Simulation summary

formula, symmetry, case, functional, remark, work function Φ [eV]
rhombohedral BaIrIn2, R3m, "(11-20) facet, 4.7 Å thick film", PBEsol, -, 2.61
orthorhombic AgCu9, Cmmm, "(100) facet, 7.3 Å thick film", MS-B86bl, -, 4.34
tetragonal Mg3RhCu2, P4/mmm, "(110) facet, 4.4 Å thick film", HISS, -, 3.39
tetragonal CaSc4Ga5, P4/mmm, "(101) facet, 9.9 Å thick film", r2SCAN+D3(BJ)-ATM+SOC, -, 3.53
tetragonal Sc4AgCu, P4/mmm, "(110) facet, 4.6 Å thick film", PBEsol, -, 3.19
tetragonal Ru2Ir3Zn, P4/mmm, "(110) facet, 11.5 Å thick film", vdW-DF, -, 4.70
cubic GaAlGe, F-43m, "(110) facet, 4.4 Å thick film", mBEEF, -, 4.45
FeNi2, P-62m, "(10-10) surface, 17.6 Å film", PBEsol, -, 4.92
AuCuSi, F-43m, "(110) surface, 8.1 Å film", vdW-DF3-opt1, doubtful, 4.85
monoclinic Ag7Cu2, C2/m, "(100) facet, 13.0 Å thick film", BEEF-vdW, doubtful, 4.32
Heusler TiCo2Si, -, "(110) facet, 8.0 Å thick film", vdW-DF2, doubtful, 4.59
Ti6PtGe2, P-62m, "(10-10) surface, 18.6 Å film", PBEsol, -, 4.14
hexagonal LuPtP, P-6m2, "(11-20) facet, 8.1 Å thick film", PBEsol, -, 4.16
RhIr2Te6, C2/m, "(100) surface, 10.0 Å film", r²SCAN, -, 4.83
hexagonal Ta2PdAl3, P63/mmc, "(10-10) facet, 8.9 Å thick film", PBEsol, -, 4.20
NbGeTe4, -, "neutral point defect V(Ge) in a sheet, 36 atoms per supercell", HSE06, doubtful, 4.66